Computed values

Within r2SCAN molecular dynamics, the recoil ejection of O from the surface of bare α-Al2O3(0001) (kick 25° from the outward normal at a random open azimuth to the O atom, which has 3 O-Al bonds to the surface and lies 0.14 Å below the highest atom, 1.37 nm² cell at 0 K) (remark: not checked against measurements) is found to have an est. post-escape outward K.E. of O (recoil energy 14.09 eV) of 0.02 eV and an est. post-escape outward K.E. of O (recoil energy 14.86 eV) of 1.07 eV.